Calculated properties

We ran DFT (PBEsol) on C transport along the (11-21)/[1-100] symmetric tilt grain boundary in hexagonal close-packed Ru (remark: the same calculation in r2SCAN missed its lab check) and found that its energy difference between substitutional C and the most stable state of C there is 1.37 eV and its relative energy of interstitial C, referenced to the most stable C state there is 0.00 eV. We ran DFT (PBEsol) on C diffusion along the Σ5 (001) twist grain boundary in bcc Mo (remark: the same calculation in r2SCAN missed its lab check) and found that its energy difference between substitutional C and the most stable state of C there is 2.29 eV and its relative energy of interstitial C, referenced to the most stable C state there is 0.00 eV.